Computed values

PBEsol on HSE06 geometries predicts that a Sn–F defect pair (SnSi–FO) in quartz (SiO2) (space group P3_221, no. 154) (charge 0, spin 1/2, about C1 symmetry, nucleus: F with 1 Si at 1.58 Å, part of the defect, 2.9 Å from the atom with the most spin) has a local spin population from Voronoi analysis of 0.001 electrons.

DD-PBE0 on HSE06 geometries predicts that an Y substitutional on Hf (YHf) in monoclinic HfO2 (space group P2_1/c, no. 14) (charge 0, spin 1/2, about C1 symmetry, nucleus: Hf with 7 O at 2.04 to 2.22 Å, 2.14 Å from the atom with the most spin, mean of 2 alike) (remark: a lower, rearranged state exists) has a local spin population from Voronoi analysis of -0.014 electrons.

r2SCAN on HSE06 geometries predicts that a C substitutional on O (CO) in ordered Hf0.5Zr0.5O2 (space group Pc, no. 7) (polar orthorhombic phase, Hf and Zr in alternate (001) planes, charge -1, spin 1/2, on the O site with 2 Hf and 2 Zr at a mean 2.19 Å, about C1 symmetry, nucleus: C with 2 Hf at 2.14 to 2.23 Å and 2 Zr at 2.19 to 2.21 Å, part of the defect and with the most spin) (remark: this charge is never the stable one) has a local spin population from Voronoi analysis of 0.657 electrons.

hybrid DFT (HSE06) gives B on Si's site in Si2N2O (space group Cmc21) (charge 0, spin 1/2, about C1 symmetry, nucleus: Si with 1 O at 1.61 Å and 3 N at 1.69 to 1.81 Å, 1.81 Å from the atom with the most spin, mean of 2 alike) a local spin population from Voronoi analysis of -0.001 electrons, a net s-electron spin within the atom's projector augmented-wave sphere of -0.003 electrons, a spin-up minus spin-down p occupation in the atom's PAW sphere of -0.008 electrons and a d contribution to the site's PAW-sphere spin magnetisation of 0.004 electrons.